formula; symmetry; expt.; theory; remark; result
double perovskite La₂MgRhO₆; -; -; DFT (r2SCAN); the magnetic order is undecided; "largest atomic moment 0.51 μB; magnetisation 0.09 T; lead of parallel spins over the best other order 3 meV per magnetic atom"
RbNiPO₄; Pna2₁, #33; -; r2SCAN+U; -; "largest atomic moment 1.66 μB; magnetisation 0.00 T; lead of parallel spins over the best other order -1 meV per magnetic atom"
CrF3; R-3c; ordered moment 3 μB (rhombohedral VF3 type, for Cr, neutron diffraction); hybrid DFT (HSE06); -; "largest atomic moment 2.42 μB; magnetisation 0.00 T; lead of parallel spins over the best other order -21 meV per magnetic atom"
iron zinc arsenide Fe₆ZnAs; Fm3̄m, #225; -; DFT (r2SCAN); -; "largest atomic moment 2.79 μB; magnetisation 1.89 T; size of the spin polarisation at Fermi level 35 %; lead of parallel spins over the best other order 146 meV per magnetic atom"
nickel palladium chloride NiPdCl₆; R3̄, #148; -; r2SCAN+rVV10; -; "largest atomic moment 1.49 μB; magnetisation 0.00 T; lead of parallel spins over the best other order -7 meV per magnetic atom"
rubidium manganese phosphide RbMn₂P₂; I4/mmm, #139; -; DFT (r2SCAN); -; "largest atomic moment 3.48 μB; magnetisation 0.00 T; size of the spin polarisation at Fermi level 0.0 %; lead of parallel spins over the best other order -278.1 meV per magnetic atom"
Be3MnO5; P31m; -; r2SCAN+U; -; largest atomic moment 2.55 μB
vanadium oxide VO₂; Pmn2₁, #31; -; r2SCAN+U; -; "largest atomic moment 0.82 μB; magnetisation 0.39 T; lead of parallel spins over the best other order 10.9 meV per magnetic atom"